When monoclinic LuCl2Br [C2/m, No. 12] is calculated with r²SCAN+D3(BJ), the mass density is 4.527 g cm⁻³, the average nearest-neighbor distance is 2.626 Å, the a is 6.640 Å, the b lattice parameter is 11.90 Å, the lattice constant c is 6.389 Å and the conventional unit-cell parameter β is 108.8 deg.
When a neutral oxygen vacancy (V_O) in orthorhombic TaYN2O [Pmc2_1, No. 26] (relative to the pure elements, supercell of 40 atoms) is calculated with HSE (remark: doubtful: it includes the strain energy of another functional's geometry), the formation energy is 5.41 eV.
We ran optPBE-vdW on a neutral Tl interstitial in TlCrOsO6 [P312] (27-atom cell, from the pure elements) and found that its formation energy is -0.21 eV.
We ran HSE on an iron-on-manganese substitution (Fe_Mn) in tetragonal ordered Zr0.5Ti1.5Mn [P4/mmm, No. 123] (1-in-8 replacement) (remark: doubtful: it includes the strain energy of another functional's geometry) and found that its ΔE_sub is -0.95 eV.
We ran GGA-PBEsol on the (001) facet of tetragonal In2Ba4O [I4_1/amd, No. 141] (thickness t = 22.8 Å) and found that its electron work function is 2.59 eV.
We ran r²SCAN on the (100) facet of tetragonal ZnHg2Cd2Te5 [I-4m2, No. 119] (thickness t = 9.1 Å) and found that its E_vac − E_VBM is 5.28 eV.
We ran r²SCAN on a neutral iridium vacancy (V_Ir) in tetragonal IrLaCaSr2 [P4/mmm, No. 123] (30-atom supercell) and found that its mean outward NN displacement Δr around the defect is 0.083 Å and its maximum displacement of a host atom from its unrelaxed position is 0.158 Å.
We ran EV93 on monoclinic ZnBa2As2 [C2/c, No. 15] and found that its calculated largest gap near EF is 0.952 eV and its calculated electronic gap between occupied and empty levels is 0.952 eV.
When orthorhombic ordered HgSe0.75Te0.25 [Pmn2_1, No. 31] is calculated with r²SCAN, the a is 8.883 Å, the b lattice parameter is 7.695 Å and the lattice constant c is 7.288 Å.
We ran GGA-PBEsol on rhombohedral Cu3Au2 [R-3m, No. 166] (remark: without LO-TO splitting) and found that its top zone-centre optical mode is 301 cm⁻¹.
We ran SevenNet-0 (machine-learned potential) on tetragonal NiCoFe3 [P4mm, No. 99] and found that its lowest q = 0 optical phonon frequency ν_opt (minus sign if imaginary) is 52.16 cm⁻¹.
When the (010) facet of monoclinic TiSrO3 [P2_1/m, No. 11] (thickness t = 5.8 Å) is calculated with r²SCAN, the surface energy σ is 0.89 J/m².
When triclinic V4Ni3CuO14 [P1, No. 1] is calculated with HSE, the highest spin magnetic moment among all atomic sites is 1.719 μ_B.
When trigonal InAl5As6 [P31m, No. 157] is calculated with HISS, the electron effective mass m* is 0.29 m₀.
When a bromine-on-sulfur substitution (Br_S) in rhombohedral VCu3S3Se [R3m, No. 160] (1-in-12 replacement) is calculated with r²SCAN, the ΔE_sub is 0.88 eV.
We ran EAM (force field) on orthorhombic Al5CuPtAg [Cmcm, No. 63] and found that its cell volume per atom is 15.6 Å³ per atom.
When BiInTeS2 [Pm] is calculated with HSE06+D3(BJ), the cell volume per atom is 25.7 Å³ per atom.
When rhombohedral Cr2C [R-3m, No. 166] is calculated with r²SCAN, the calculated band-gap energy is 0.00 eV.
We ran r²SCAN+SOC on the (100) facet of tetragonal Mo3WNb [I4mm, No. 107] (thickness t = 9.5 Å) (remark: doubtful: it includes the strain energy of another functional's geometry) and found that its surface energy σ is 3.63 J/m².
When cubic W3Fe [Fm-3m, No. 225] is calculated with EAM (force field), the vL (polycrystal) is 4.984 km/s, the transverse elastic wave velocity in the polycrystal is 2.723 km/s and the Debye temperature derived from elastic moduli is 367.6 K.
When a neutral tellurium vacancy (V_Te) in tetragonal Ti3Te2 [I4/mmm, No. 139] (45-atom supercell) is calculated with HSE12s, the DOS near EF (about ±0.4 eV) is 0.612 states/eV per atom.
When the (110) facet of tetragonal NiCrN2 [I-42d, No. 122] (thickness t = 6.1 Å) is calculated with GGA-PBEsol, the surface energy σ is 1.57 J/m².
When monoclinic Ir10Pd2Sc3La6Sb9 [P2, No. 3] (widely separated impurity pair) is calculated with GGA-PBEsol (remark: doubtful), the pair interaction energy (negative = attractive) is 0.097 eV.
When a neutral nickel-on-iron antisite defect (Ni_Fe) in orthorhombic NiFeLa2Ge4 [Amm2, No. 38] (relative to the pure elements, supercell of 32 atoms) is calculated with GGA-PBEsol (remark: doubtful), the formation energy is -1.15 eV.